First-principles data

When a surface Hf atom (bonded to 6 O, and to Cl of the adsorbate; 1.7 Å below the adsorbate-free surface's top heavy atom) beside the adsorbed product of the step O-H* + O-HfCl3* → (O)2HfCl2* + HCl (earlier: HfCl4 binds at O-H and loses Cl as HCl) on hydroxylated (-111) face of monoclinic-phase HfO₂ bearing 2.3 terminal and 2.3 bridging OH groups per square nanometer (coverage 0.76 per nm²) is calculated with r2SCAN ΔSCF on r2SCAN+rVV10 geometries (remark: its lab check passed, but had no case like this; its calibration, in a metal, may not carry over; the product may have lower forms; less sure for a transition metal in a compound), the BE(Hf 4f7/2) relative to E_vac of the surface prior to adsorption (single-line experimental calibration) is 21.68 eV.